Calculated properties

ordered Mg0.8Zn0.2S0.6Se0.4 [R3m, no. 160], -1% biaxial strain parallel to (0001) / vdW-DF-cx / V/N: 23.8 Å³ per atom
Ni2AuGa [Cmmm] / PET-OMat-S (machine-learned potential) / lowest optical-branch frequency at the BZ center (negative for an imaginary mode): 39.36 cm-1
InAl3AsBi3 [Amm2, no. 38] / BEEF-vdW / lowest optical-branch frequency at the BZ center (negative for an imaginary mode): 33.31 cm-1
HfSnPtSeS5 [P1, no. 1] / BEEF-vdW / V/N: 24.8 Å³ per atom
Cs2SrCd2S4 [C2/m, no. 12] / r²SCAN / V/N: 30.7 Å³ per atom
SrSn2Se3 [P-3m1, no. 164] / GGA-PBEsol / theoretical density: 5.574 g/cm^3 / mean NN distance: 3.021 Å / a-axis lattice constant: 4.284 Å / cell length c: 10.53 Å / mean bond length between the Sr site and its 6 nearest neighbours: 3.076 Å
Cs2HOCl [P21/m, no. 11] / mTASK / me*: 0.69 m_e
GaAlWO6 [P-31c, no. 163] / r²SCAN / ΔEf: -2.43 eV atom⁻¹